First-principles data

Compound & Symmetry & System & Functional & Remark & Work function [eV] & experiment \\
\hline
(110)-oriented tetragonal InSn$_{2}$Te$_{4}$ surface & No. 122 & 3.7 Å film & DFT (r2SCAN) & - & 5.31 & - \\
(001)-oriented B1 neptunium antimonide surface & - & 12.2 Å film & DFT (r2SCAN) & - & 3.93 & - \\
(11$\bar{2}$0)-oriented rhombohedral Ba$_{2}$Pt$_{6}$AlP surface & No. 166 & 6.5 Å film & DFT-PBEsol & - & 4.45 & - \\
(110)-oriented tetragonal Co$_{2}$NiGa$_{3}$ surface & No. 123 & 3.9 Å film & DFT-PBEsol & - & 4.75 & - \\
hexagonal iridium monoboride (IrB) & No. 187 & (11$\bar{2}$0) slab, 7.5 Å film & SOGGA & - & 5.37 & - \\
Ti2CoAl & R3m & (11-20) surface, 7.1 Å film & DFT-PBEsol & - & 3.70 & - \\
(100)-oriented tetragonal BaCoRhGe$_{2}$ surface & No. 119 & 4.1 Å film & DFT (LDA) & - & 4.35 & - \\
Ti4Fe5Ga & P4/mmm & (101) surface, 5.7 Å film & r2SCAN+rVV10 & doubtful & 3.78 & - \\
Fe7Ni3 & - & (100) film, about 13 Å thick ({110} on the underlying cubic axes), with Mn for the outermost Fe & DFT (r2SCAN) & - & 4.01 & - \\
(110)-oriented orthorhombic SrCuMnSe$_{3}$ surface & No. 63 & 11.2 Å film & DFT-PBEsol & - & 4.24 & - \\
(110)-oriented tetragonal WPd$_{5}$Cu$_{4}$ surface & No. 123 & 5.9 Å film & DFT-PBEsol & - & 5.02 & - \\
(110)-oriented tetragonal MgZrNi$_{2}$Bi$_{2}$ surface & No. 122 & 6.6 Å film & DFT-PBEsol & - & 4.07 & - \\
(010)-oriented orthorhombic TaW$_{2}$Mo surface & No. 71 & 8.9 Å film & vdW-DF3-opt1 & - & 4.80 & - \\
(111)-oriented cubic Co$_{8}$N surface & No. 225 & 16.4 Å film & hybrid DFT (HSE06) & doubtful: the run may have ended in a false, metastable or unconverged electronic or spin state & 4.65 & - \\
(11$\bar{2}$0)-oriented rhombohedral TiTaNb$_{2}$C$_{3}$ surface & No. 160 & 6.2 Å film & hybrid DFT (HSE06) & - & 3.43 & - \\
Ti4GeSi & P4/mcc & (101) surface, 3.9 Å film & r2SCAN+SOC & - & 3.81 & - \\
Mo2C & Pnnm & (010) surface, 10.4 Å film & HISS+SOC & - & 3.69 & Mo2C (phase not stated): work function 4.74 eV \\
(001)-oriented monoclinic NiV$_{2}$S$_{4}$ surface & No. 12 & 15.6 Å film & vdW-DF2 & - & 5.57 & - \\
(100)-oriented tetragonal YFeB surface & No. 129 & 7.0 Å film & DFT-PBEsol & - & 3.80 & - \\
(11$\bar{2}$0)-oriented rhombohedral MgYRh$_{4}$Sb$_{2}$ surface & No. 166 & 4.4 Å film & DFT (r2SCAN) & - & 3.50 & - \\
(001)-oriented monoclinic In$_{4}$Bi surface & No. 12 & 5.5 Å film & HSE12s & doubtful & 3.88 & - \\
NbMo2Al8 & C2/m & (100) surface, 9.1 Å film & DFT (r2SCAN) & - & 3.87 & - \\
(10$\bar{1}$0)-oriented hexagonal MoCo$_{5}$ surface & No. 189 & 11.3 Å film & DFT (LDA) & - & 4.45 & - \\
(010)-oriented orthorhombic Ca$_{2}$AlSi surface & No. 38 & 19.9 Å film & r2SCAN+D3(BJ)-ATM & - & 3.42 & - \\
Ca2Ni3CuSi2 & P3m1 & (11-20) surface, 9.9 Å film & DFT (r2SCAN) & - & 3.88 & - \\
(110)-oriented cubic MgScZnIn surface & No. 216 & 7.2 Å film & HISS & - & 4.14 & - \\
(100)-oriented monoclinic Hf$_{2}$PdSi$_{2}$ surface & No. 12 & 8.9 Å film & hybrid DFT (HSE06) & - & 4.08 & - \\
La3Pd & - & (100) film, about 7 Å thick & vdW-DF-cx & - & 2.25 & - \\
(110)-oriented tetragonal Mg$_{4}$ScRh$_{5}$ surface & No. 123 & 4.4 Å film & DFT (r2SCAN) & - & 3.90 & - \\
(110)-oriented tetragonal AgCu$_{7}$ surface & No. 123 & 5.5 Å film & hybrid DFT (HSE06) & - & 4.29 & - \\
La3Rh2CuIn3 & P-62m & (10-10) surface, 6.5 Å film & HSEsol & - & 2.73 & - \\
HfTiMoNi & F-43m & (110) surface, 6.6 Å film & HISS & - & 4.42 & - \\